DFT (r2SCAN) predicts that sodium lithium oxide (NaLiO2) (space group P6_3/mmc) has a computed minimum vertical gap between the valence and conduction bands of 2.27 eV. hybrid DFT (HSE06) gives α-OsP4 a computed minimum vertical gap between the valence and conduction bands of 1.71 eV, a computed SOC-corrected band gap of 1.25 eV and a computed direct gap E_g,dir with spin-orbit coupling included of 1.59 eV. As measured, it has a band gap of 0.4 eV (r, CdP4 type, powder, 300 to 500 K, thermal gap, twice the resistivity activation energy, resistivity vs temperature). As measured, OsP4 (h, triclinic, P-1) has a band gap of 0.6 eV (powder, 450 to 500 K, thermal gap, twice the resistivity activation energy, resistivity vs temperature). hybrid DFT (HSE06) gives lead plutonium vanadium oxide (PbPuV2O8) (space group C2/m) a computed minimum vertical gap between the valence and conduction bands of 2.84 eV. hybrid DFT (HSE06) predicts that C6H16N6O6 (space group P2_1/c) has a computed minimum vertical gap between the valence and conduction bands of 4.47 eV and a computed SOC-corrected band gap of 4.22 eV. DFT (r2SCAN) gives K6NpO6 (space group R-3) a computed minimum vertical gap between the valence and conduction bands of 2.24 eV and a computed SOC-corrected band gap of 1.93 eV. hybrid DFT (HSE06) predicts that LiNp2VO8 (space group Cmmm) has a computed minimum vertical gap between the valence and conduction bands of 0.97 eV. hybrid DFT (HSE06) gives magnesium cobalt fluoride (MgCoF5) (space group Immm) a computed minimum vertical gap between the valence and conduction bands of 4.38 eV. r²SCAN+rVV10 predicts that barium lanthanum aluminum telluride (BaLaAlTe4) (space group P2_1/m) has a computed minimum vertical gap between the valence and conduction bands of 1.33 eV and a computed SOC-corrected band gap of 0.85 eV.